DFT results

Li3TlIn2O6 (C2/m)
functional: r2SCAN meta-GGA
average QTAIM charge of Li: 0.91 e
average QTAIM charge of Tl: 1.51 e
average QTAIM charge of In: 1.88 e
average QTAIM charge of O: -1.33 e

Na5W14O44 (P-1)
functional: r2SCAN+U
average QTAIM charge of Na: 0.91 e
average QTAIM charge of W: 3.17 e
average QTAIM charge of O: -1.11 e

Pd3BiP (Imma)
functional: r2SCAN meta-GGA
average QTAIM charge of Pd: -0.17 e
average QTAIM charge of Bi: 0.61 e
average QTAIM charge of P: -0.09 e

La2HfO5 (Cmcm)
functional: r2SCAN meta-GGA
average QTAIM charge of La: 2.12 e
average QTAIM charge of Hf: 2.70 e
average QTAIM charge of O: -1.39 e

CoRh3 (Imm2)
functional: r2SCAN meta-GGA
average QTAIM charge of Co: 0.45 e
average QTAIM charge of Rh: -0.15 e

YAl2Ge2 (P-3m1)
functional: r2SCAN meta-GGA
average QTAIM charge of Y: 1.65 e
average QTAIM charge of Al: 1.73 e
average QTAIM charge of Ge: -2.55 e

FeTaO4 (Pnc2)
functional: r2SCAN+U
average QTAIM charge of Fe: 1.98 e
average QTAIM charge of Ta: 3.04 e
average QTAIM charge of O: -1.25 e

Rb3NiF7 (P4/mbm)
functional: r2SCAN+U
average QTAIM charge of Rb: 0.92 e
average QTAIM charge of Ni: 1.88 e
average QTAIM charge of F: -0.66 e